We ran r2SCAN on O vacancy decorated with 2 H atoms near the amorphous HfO2/amorphous InGaZn4O7 interface (distance from interface 1 into the amorphous InGaZn4O7: 0.6 Å) (remark: one site in one model; a nearby site is lower; a lower state of another sort isn't counted; includes a wider rearrangement of the stack; a lower structure may be missing; the passivant doesn't stay bonded at the defect; not checked against measurements) and found that its binding energy relative to 2 separated H interstitials 5.8 Å deep in amorphous InGaZn4O7 (positive for binding), with the Fermi level at the a-InGaZn4O7 VBM is -0.04 eV and its binding energy (positive if bound) relative to 2 separate atoms of interstitial H 5.8 Å into the amorphous InGaZn4O7, Fermi level at mid-gap of amorphous InGaZn4O7 is -0.04 eV.